Computed values

* film of orthorhombic InVO₄(010) on rhombohedral KLaO₂(0001): r²SCAN+rVV10 work of separation 0.40 J/m², shortest distance across 2.68 Å, interface dipole 3.64 eV
* Co(0001)/ZnGa₂O₄(001): r²SCAN+rVV10 (remark: this method failed a lab check: a work of adhesion's change between two substrates) work of separation 1.38 J/m², work of adhesion (at most twice the metal's surface energy) 1.38 J/m², contact angle 117 degrees
* Sn(100)/Re-terminated ReB₂(0001): r²SCAN+rVV10 work of separation 3.15 J/m², work of adhesion (at most twice the metal's surface energy) 1.19 J/m², contact angle 0 degrees, spacing 2.28 Å
* film of C49 ZrSi₂(021) on rock-salt TbTe(100): r²SCAN+rVV10 work of separation 1.49 J/m², shortest distance across 2.75 Å, contact potential 1.56 eV
* film of orthorhombic V₃B₄(112) on kagome CoSn(101̄0): r²SCAN+rVV10 work of separation 3.10 J/m², shortest distance across 1.85 Å, contact potential 0.44 eV
* film of 1T'-MoTe₂(001) on fluorite CaF₂(111): r²SCAN+rVV10 (remark: this method failed a lab check: work of separation) work of separation 0.26 J/m²
* Cd(0001)/C54-type TiSi₂(010): r²SCAN+rVV10 work of separation 1.48 J/m², work of adhesion (at most twice the metal's surface energy) 0.92 J/m², contact angle 0 degrees, spacing 2.02 Å
* film of ferroelectric orthorhombic HfO₂(100) on orthorhombic GeS(001): r²SCAN+rVV10 work of separation 0.41 J/m², shortest distance across 2.80 Å, interface dipole 0.34 eV
* film of tetragonal Zr₅Te₄(110) on cubic SrSe(100): r²SCAN+rVV10 (remark: this method failed a lab check: work of separation) work of separation 0.48 J/m²
* P63/mmc Ti3SiC2(0001) on Fd-3m LaRh2(111): r²SCAN+rVV10 work of separation 4.00 J/m², shortest distance across 2.35 Å, contact potential 1.89 eV
* film of tetragonal TiH₂(101) on trigonal SnSe₂(0001): r²SCAN+rVV10 (remark: this method failed a lab check: work of separation) work of separation 1.30 J/m²
* Pmc21 AlInN2(100) [wurtzite (11-20)] on P63mc InN(10-10): r²SCAN+rVV10 work of separation 1.78 J/m², shortest distance across 1.91 Å, interface dipole 0.06 eV
* Pn-3m SiC2N4(110) on Fd-3m Ag2MoO4(110): r²SCAN+rVV10 work of separation 1.03 J/m², shortest distance across 1.61 Å, interface dipole -0.43 eV
* Be(0001)/polar orthorhombic hafnia-type ZrO₂(110): r²SCAN+rVV10 (remark: this method failed its lab check) work of separation 1.52 J/m², work of adhesion (at most twice the metal's surface energy) 1.52 J/m², contact angle 104 degrees
* film of hexagonal Ta₂AlC(0001) on orthorhombic InGaN₂(100) [wurtzite (11-20)]: r²SCAN+rVV10 (remark: this method failed a lab check: work of separation) work of separation 4.03 J/m²
* Pm-3m TlBr(100) on P4/nmm NdSF(001): r²SCAN+rVV10 work of separation 0.29 J/m², shortest distance across 3.61 Å, interface dipole -0.68 eV
* Pm-3m LiTl(100) on P63mc ZnO(11-20): r²SCAN+rVV10 (remark: this method failed a lab check: work of separation) work of separation 1.48 J/m²
* film of rock-salt MgO(100) on cubic Mg₃NF₃(100): r²SCAN+rVV10 work of separation 2.10 J/m², shortest distance across 2.11 Å, interface dipole -0.83 eV
* film of orthorhombic Na₂PtO₂(011) on orthorhombic AlGaN₂(010) [wurtzite (10-10)]: r²SCAN+rVV10 work of separation 1.64 J/m², shortest distance across 2.12 Å, interface dipole -3.85 eV
* I4/mmm In(001) on I-42d CuBSe2(103): r²SCAN+rVV10 (remark: this method failed a lab check: work of separation) work of separation 0.68 J/m²
* P4/mbm Ta3B2(110) on Fddd TiSi2(010): r²SCAN+rVV10 work of separation 4.00 J/m², shortest distance across 2.00 Å, contact potential -0.49 eV
* film of cubic SrTiO₃(100) on orthorhombic SrHfO₃(010): r²SCAN+rVV10 work of separation 3.05 J/m², shortest distance across 1.92 Å, interface dipole 2.21 eV
* Pnma PdSi(011) on Pnnm Ti2Se(010): r²SCAN+rVV10 work of separation 2.88 J/m², shortest distance across 2.47 Å, contact potential 1.09 eV
* film of hexagonal NbN(101̄0) on cubic AlP(110): r²SCAN+rVV10 (remark: this method failed a lab check: work of separation) work of separation 0.69 J/m²
* film of monoclinic HfTe₃(001) on hexagonal VP(101̄0): r²SCAN+rVV10 work of separation 0.57 J/m², shortest distance across 2.57 Å, contact potential -0.15 eV
* film of orthorhombic Cu₃Sn(100) on monoclinic Lu₂WO₆(101): r²SCAN+rVV10 (remark: this method failed a lab check: work of separation) work of separation 0.83 J/m²
* film of cubic Sr₃SnO(110) on TaN(112̄0) [P6̄m2]: r²SCAN+rVV10 work of separation 1.68 J/m², shortest distance across 2.45 Å, contact potential -2.79 eV
* film of monoclinic ZrS₃(001) on loellingite FeAs₂(010): r²SCAN+rVV10 work of separation 0.29 J/m², shortest distance across 3.28 Å, interface dipole -0.18 eV
* film of L21 Co₂FeAl(100) on orthorhombic AgCuS(010): r²SCAN+rVV10 (remark: this method failed a lab check: work of separation) work of separation 2.95 J/m²
* film of cubic GeTe(110) on M-LiTa₃O₈(110): r²SCAN+rVV10 work of separation 0.28 J/m², shortest distance across 2.01 Å, interface dipole -0.61 eV
* Pnma BaSi2O5(100) on F-43m ZnS(111)A: r²SCAN+rVV10 work of separation 0.48 J/m², shortest distance across 2.04 Å, interface dipole -1.71 eV
* film of cubic CoSi₂(110) on cubic K₂Se(111): r²SCAN+rVV10 (remark: this method failed a lab check: work of separation) work of separation 0.36 J/m²